WC run on orthorhombic Pt3Ni4 (space group Immm, No. 71), (010) slab, 8.9 Å slab finished: E_vac − EF = 4.9 eV
r2SCAN meta-GGA run on tetragonal Sc3PdGa2 (space group P4/mmm, No. 123) finished: a-axis length = 3.346 angstrom, unit cell dimension c = 9.859 angstrom, crystal density = 5.726 g/cm3, mean nearest-neighbour distance = 2.875 angstrom, shortest interatomic distance d_min = 2.857 angstrom